Co$_2$CrIn Heusler alloy by SevenNet-l3i5 (machine-learned potential) -> enthalpy of formation 0.15 eV per atom